First-principles data

[PET-OMAD-S (machine-learned potential)] tetragonal BiAu2BaSb [P4/nmm, tetragonal] (remark: without LO-TO splitting): highest-frequency Γ mode without LO–TO splitting = 168 1/cm
[optB88-vdW] rhombohedral TaHf4C5 [R-3m, rhombohedral], neutral Ta_Hf (site 1 of 2), 30-atom supercell, referenced to the pure elements (remark: doubtful: it includes the strain energy of another functional's geometry): defect formation energy = 0.5 eV
[DFT-HSE06] orthorhombic RbHS(100) [Cmcm, orthorhombic], thickness t = 12.2 Å: vertical distance between the film's topmost and bottommost nuclei = 11.68 Å, minimum nearest-neighbour distance = 1.336 Å
[MACE-MPA-0 (machine-learned potential)] triclinic Os2W5CrS8 [P1, triclinic]: volume = 16 Å3/atom
[DFT (LDA)] orthorhombic Ni3Y2B6(010) [Cmmm, orthorhombic], thickness t = 12.9 Å (remark: doubtful: it includes the strain energy of another functional's geometry): surface energy = 3.0 J/m^2
[MS-PBEl] tetragonal In2B2PSb3 [P-4m2, tetragonal]: N(E) within ~0.4 eV of EF = 0.102 states/eV per atom
[DFT-PBEsol] tetragonal Ca5Ge3H [I4/mcm, tetragonal], neutral V_Ge (9-fold site), calculated in a cell of 36 atoms (remark: doubtful: it relaxed to a cell whose proportions differ from the given one's by over 8%): N(E) within ~0.4 eV of EF = 0.421 states/eV per atom
[DFT-PBEsol] tetragonal Co2CsS2(101) [I4/mmm, tetragonal], thickness t = 3.6 Å: N(E) within ~0.2 eV of EF = 0.950 states/eV per atom, near-EF spin polarization = -52.25 %, maximum spin magnetic moment on a single atom = 0.428 μ_B